| Crystal | System | Functional | Remark | E_form using SiH4 gas and H2 gas as references [eV] | Change in adsorption energy relative to the clean surface (positive = weaker binding) [eV] |
|---|---|---|---|---|---|
| SiH3 adsorbed on the Cl-precovered (4.8 nm⁻²), Si-terminated (112) surface of tetragonal MoSi2 | 1.24 nm² cell | optB88-vdW//rev-vdW-DF2 | the same calculation in rev-vdW-DF2 missed its lab check on clean surfaces; the surface itself rearranges; the layer rearranges into a higher form than its reference, and a lower one may exist | -0.37 | 0.43 |